Calculated properties

DFT-PBEsol run on VRu8 (No. 139), at the lattice parameters of VNi8 finished: D(E) averaged from about 0.2 eV below to about 0.2 eV above E_F = 0.807 states/eV per atom
DFT (r2SCAN) run on K2LiYb3S6 (No. 12) finished: crystal density = 4.608 g/cc, mean NN distance = 2.791 Å, c = 7.351 Å, lattice parameter β (conventional cell) = 108.2 degrees, average distance from the Li site to its 6 nearest neighbors = 3.011 Å
DFT (r2SCAN) run on InBiNb2O8 (No. 82) finished: effective mass of electrons = 1.12 m0
DFT (r2SCAN) run on TaWNiAl (No. 216) finished: single-crystal elastic constant C44 = 71.88 GPa, Hill-averaged Poisson ratio = 0.349, polycrystalline longitudinal sound velocity = 4.812 km s⁻¹, v_t (polycrystal) = 2.319 km s⁻¹, elastic-constant Debye temperature T_D = 315.4 K
hybrid DFT (HSE06) run on TiRh (P4/mmm), +3% uniaxial strain along [001], other dimensions held (remark: doubtful: the average over energy may be far from the value at the Fermi level itself, and can even change the other way) finished: D(E) averaged from about 0.2 eV below to about 0.2 eV above E_F = 0.731 states/eV per atom
WC run on Lu2Ni3MnGe4 (No. 115) finished: D(E) averaged from about 0.2 eV below to about 0.2 eV above E_F = 0.558 states/eV per atom, spin polarization near the Fermi level = 9.98 %, largest local magnetic moment (spin contribution) = 2.381 μ_B
r2SCAN+rVV10 run on W2Pb2S5Se3 (P3m1), at 1.5 GPa finished: calculated bandgap energy = 0.00 eV
HSE06+D3(BJ) run on TaTi2S2Se4 (No. 8), -1.5% (001) biaxial strain, out-of-plane dimension fixed finished: D(E) averaged from about 0.2 eV below to about 0.2 eV above E_F = 0.316 states/eV per atom
PET-OMAD-S (machine-learned potential) run on Y5Se4S (No. 139) finished: lowest optical-branch frequency at the BZ center (negative for an imaginary mode) = 30.45 1/cm
hybrid DFT (HSE06) run on GdCoPbSi2 (No. 40) finished: calculated bandgap energy = 0.00 eV
DFT (r2SCAN) run on LaCoInGaBi (No. 1) finished: D(E) averaged from about 0.4 eV below to about 0.4 eV above E_F = 0.343 states/eV per atom, ΔE relative to the Pmmm configuration = 52.23 meV/atom
hybrid DFT (HSE06) run on Hf7P3 (P63mc) finished: mean atomic volume = 18.6 Å^3/atom
DFT-PBEsol run on Ba2BiTaO6 (C2/m), -4.5% uniaxial strain along [010] finished: total energy per atom referenced to zero strain = 16.14 meV/atom, longitudinal stress in uniaxial tension (+) or compression (−) = -7.312 GPa
MACE-MPA-0 (machine-learned potential) run on V2Mn (I4/mmm) finished: mean atomic volume = 12.4 Å^3/atom
PET-OMAD-S (machine-learned potential) run on In5BP6 (C2/m), at 15 GPa finished: mean atomic volume = 16.4 Å^3/atom
MACE-MPA-0 (machine-learned potential) run on Cd6STe5 (No. 156) finished: mean atomic volume = 35.1 Å^3/atom